{"formula": "Ba2PtSi", "sg": "Amm2, #38", "case": "(010) facet, 7.5 Å thick film", "xc": "HSE06 hybrid DFT", "DOS near E_F (about ±0.2 eV) [states/eV per atom]": 0.742}
{"formula": "dimanganese boride", "sg": "I4/mcm, #140", "case": "(101) facet, 6.3 Å thick film", "xc": "DFT (PBEsol)", "remark": "doubtful", "DOS near E_F (about ±0.2 eV) [states/eV per atom]": 1.286}
{"formula": "In2GaP3", "sg": "Cm, #8", "case": "neutral phosphorus vacancy defect (site 1 of 6), 36-site supercell, all Δμ = 0 relative to the elemental phases", "xc": "vdW-DF2", "remark": "doubtful: it includes the strain energy of another functional's geometry", "E_form [eV]": 1.95}
{"formula": "FeRh2Ge", "case": "thin film exposing the (100) face, ≈8-Å-thick layer with the outermost Fe substituted by Mn, indices in the ordered crystal's lattice basis", "xc": "HSE12", "DOS near E_F (about ±0.2 eV) [states/eV per atom]": 0.315, "spin polarisation of the electronic states near the Fermi level [%]": 0.55, "largest single-site spin moment (m_max) [μ_B]": 4.528}
{"formula": "Ba2CuO4", "sg": "I4/mmm, #139", "case": "(001) facet, 19.1 Å thick film", "xc": "PBEsol+DMFT", "largest long-lived d-shell local moment in the paramagnetic state [μ_B]": 0.062, "highest instantaneous on-site magnetic moment of the d electrons [μ_B]": 0.883, "QP mass enhancement": 1.072}
{"formula": "TaMo3Se6Te2", "sg": "P3m1, #156", "case": "antimony-for-molybdenum substitution (site 2 of 3), site fraction 1/9", "xc": "HSE06 hybrid DFT", "remark": "doubtful: the run may have ended in a false, metastable or unconverged electronic or spin state", "net spin magnetic moment per cell [μ_B]": 0.286, "largest single-site spin moment (m_max) [μ_B]": 0.056}
{"formula": "sodium copper trifluoride", "sg": "Pnma, #62", "xc": "r2SCAN+D4", "electron band mass [m_e]": 2.90}
{"formula": "Sc3Cu3SiGe2", "sg": "P-62m, #189", "xc": "DFT-LDA", "DOS near E_F (about ±0.2 eV) [states/eV per atom]": 0.191}
{"formula": "YAlO2S", "sg": "P4mm, #99", "case": "neutral oxygen vacancy defect, 40-atom host supercell", "xc": "sX-LDA", "remark": "doubtful", "calculated largest energy gap near the Fermi level [eV]": 2.073}
{"formula": "In4Sn2GaBi", "sg": "P-4m2", "xc": "DFT (PBEsol)", "calculated bandgap [eV]": 0.00}
{"formula": "Ba4In3GaBi4", "sg": "P3m1, #156", "xc": "r2SCAN meta-GGA", "formation enthalpy [eV atom⁻¹]": -0.76}
{"formula": "LaCoBN", "sg": "P4/nmm, #129", "case": "(100) facet, 5.5 Å thick film", "xc": "HSEsol+SOC", "remark": "doubtful: it includes the strain energy of another functional's geometry", "surface energy σ [J m⁻²]": 2.17}
{"formula": "Tl2SeI4", "sg": "I4/mmm, #139", "case": "(101) facet, 11.7 Å thick film", "xc": "HSE06 hybrid DFT", "mean NN distance [Å]": 3.005, "vertical distance between the film's topmost and bottommost nuclei [Å]": 9.143, "minimum distance between any two atoms [Å]": 2.742}
{"formula": "InAlGa2P3Sb", "sg": "Pm, #6", "xc": "HSE06 hybrid DFT", "calculated bandgap [eV]": 0.99}
{"formula": "MgY2HfO6", "sg": "R3", "case": "P substituting for O (site 1 of 2), 1 in 24", "xc": "HSE06 hybrid DFT", "substitution energy E_sub [eV]": 7.82}
{"formula": "FeCo3Ni8", "sg": "P-31m", "xc": "r2SCAN meta-GGA", "a-axis lattice constant [Å]": 4.271, "unit-cell edge length c [Å]": 8.088}